| Crystal | System | Theory | Remark | Zn 1s binding energy shift without final-state effects, relative to the Zn average in the defect-free film [eV] | Initial-state Zn 1s core-level shift (CLS) from the same atom's binding energy in the pristine structure [eV] |
|---|---|---|---|---|---|
| amorphous InGaZnO_x (In/Ga/Zn molar ratio 2/1/3) | Zn atom (bonded to 4 O; 3.17 Å from the defect) at an O vacancy holding one H (charge -1; as H on metal; the missing O was bonded to 1 In and 3 Zn; nearest metals Zn at 2.0 Å, Zn at 2.2 Å, In at 2.2 Å, Zn at 2.4 Å and Zn at 3.2 Å) | DFT (r2SCAN) | not checked against measurements; a learned potential made the glass; it may ionize in a larger cell; metals trap two of the electrons, and in HSE06 such forms are almost never as stable as charge +1; without the cell's charged background, about 0.2 eV higher per unit of positive charge; with the core hole its sign may differ | -0.20 | 0.11 |
| amorphous In-Zn oxide (In:Zn = 1:5) | Zn atom (bonded to 5 O; to 4 O without the defect; 2.91 Å from the defect) at an O vacancy (charge +2; the missing O was bonded to 4 Zn; nearest metals Zn at 1.7 Å, Zn at 2.4 Å, Zn at 2.7 Å, Zn at 2.9 Å and In at 3.1 Å) | DFT (r2SCAN) | not checked against measurements; a learned potential made the glass; includes a lasting rearrangement of the glass; without the cell's charged background, about 0.2 eV higher per unit of positive charge; with the core hole its sign may differ | 0.21 | -0.27 |
| amorphous In-Zn oxide (In:Zn = 1:2) | Zn atom (bonded to 4 O; 2.01 Å from the defect) at an O vacancy (charge +2; the missing O was bonded to 4 Zn; nearest metals Zn at 2.0 Å, Zn at 2.1 Å, Zn at 2.3 Å, Zn at 2.5 Å and Zn at 3.5 Å) | DFT (r2SCAN) | not checked against measurements; a learned potential made the glass; includes a lasting rearrangement of the glass; without the cell's charged background, about 0.2 eV higher per unit of positive charge; with the core hole its sign may differ | 0.43 | 0.36 |
| non-crystalline In-Zn oxide of metal composition In:Zn = 1:3 | Zn atom (bonded to 4 O; 3.40 Å from the defect) at an O vacancy (charge 0; the missing O was bonded to 1 In and 3 Zn; nearest metals Zn at 1.6 Å, Zn at 1.8 Å, Zn at 1.8 Å, In at 2.6 Å and Zn at 3.1 Å) | DFT (r2SCAN) | not checked against measurements; a learned potential made the glass; with the core hole its sign may differ | 0.17 | -0.01 |
| non-crystalline Ga-Zn oxide of metal composition Ga:Zn = 1:5 | Zn atom (neighbours O at 1.94, 1.98 and 2.05 Å; H at 1.66 Å; nearest metal Zn at 2.84 Å; 1.66 Å from the defect) at an O vacancy holding two H (charge 0; as two H on metals; the missing O was bonded to 2 Ga and 1 Zn; nearest metals Ga at 1.8 Å, Zn at 2.0 Å, Ga at 2.8 Å, Zn at 3.2 Å and Zn at 3.3 Å) | DFT (r2SCAN) | not checked against measurements; a learned potential made the glass; includes a lasting rearrangement of the glass; with the core hole its sign may differ | 0.50 | 0.37 |
| amorphous In-Zn oxide (In:Zn = 1:1) | Zn atom (bonded to 4 O; 3.05 Å from the defect) (the higher in shift of 2 such) at interstitial H (charge +1; as a hydroxyl; nearest metals In at 2.6 Å, In at 2.7 Å, In at 2.8 Å, Zn at 3.0 Å and In at 3.1 Å) | DFT (r2SCAN) | not checked against measurements; a learned potential made the glass; without the cell's charged background, about 0.2 eV higher per unit of positive charge; with the core hole its sign may differ | 0.14 | 0.15 |
| reduced-density amorphous InGaZnO4 (ρ = 4.75 g cm⁻³) | Zn atom (bonded to 4 O; 3.18 Å from the defect) at an O vacancy (charge +2; the missing O was bonded to 1 In and 3 Zn; nearest metals Zn at 2.0 Å, Zn at 2.5 Å, In at 2.5 Å, Zn at 2.9 Å and Zn at 3.2 Å) | DFT (r2SCAN) | not checked against measurements; a learned potential made the glass; without the cell's charged background, about 0.2 eV higher per unit of positive charge; with the core hole its sign may differ | 0.18 | 0.00 |
| amorphous InGaZnO_x (In/Ga/Zn molar ratio 2/1/1) | Zn atom (bonded to 4 O; 3.38 Å from the defect) at an O vacancy (charge 0; the missing O was bonded to 1 In and 2 Ga; nearest metals In at 1.6 Å, Ga at 1.7 Å, Ga at 2.2 Å, Zn at 3.4 Å and Zn at 3.5 Å) | DFT (r2SCAN) | not checked against measurements; a learned potential made the glass; with the core hole its sign may differ | 0.36 | 0.19 |
| non-crystalline In-Zn oxide of metal composition In:Zn = 2:1 | Zn atom (bonded to 4 O; 2.97 Å from the defect) at an O vacancy holding two H (charge 0; as two H on metals; the missing O was bonded to 1 In and 2 Zn; nearest metals Zn at 2.0 Å, In at 2.1 Å, Zn at 2.3 Å, In at 3.4 Å and In at 3.4 Å) | DFT (r2SCAN) | not checked against measurements; a learned potential made the glass; with the core hole its sign may differ | -0.26 | 0.04 |
| amorphous InGaZnO_x (In/Ga/Zn molar ratio 2/3/1) | Zn atom (bonded to 4 O; 3.92 Å from the defect) at an O vacancy with one H 3.9 Å away (charge -1; as H on metal; the missing O was bonded to 1 In, 2 Ga and 1 Zn; the metals nearest to the vacant site are Zn at 1.5 Å, Ga at 1.8 Å, Ga at 2.1 Å, Zn at 2.6 Å and In at 3.6 Å) | DFT (r2SCAN) | not checked against measurements; a learned potential made the glass; metals trap two of the electrons, and in HSE06 such forms are almost never as stable as charge +1; without the cell's charged background, about 0.2 eV higher per unit of positive charge; with the core hole its sign may differ | -0.06 | -0.23 |
| amorphous Ga-Zn oxide (Ga:Zn = 1:1) | Zn atom (bonded to 3 O and 1 H; to 4 O without the defect; 1.81 Å from the defect) at an O vacancy holding two H (charge 0; as two H on metals; the missing O was bonded to 2 Ga and 1 Zn; nearest metals Ga at 1.8 Å, Ga at 2.1 Å, Zn at 2.1 Å, Ga at 3.5 Å and Zn at 3.7 Å) | DFT (r2SCAN) | not checked against measurements; a learned potential made the glass; with the core hole its sign may differ | 0.77 | 0.81 |
| amorphous In-Ga-Zn oxide (In:Ga:Zn = 1:1:2) | Zn atom (bonded to 5 O; to 4 O without the defect; 3.75 Å from the defect) at an O vacancy holding two H (charge 0; as two H on metals; the missing O was bonded to 1 Ga and 2 Zn; nearest metals Ga at 1.9 Å, Zn at 1.9 Å, Zn at 2.1 Å, Zn at 3.1 Å and Ga at 3.3 Å) | DFT (r2SCAN) | not checked against measurements; a learned potential made the glass; with the core hole its sign may differ | -0.33 | -0.06 |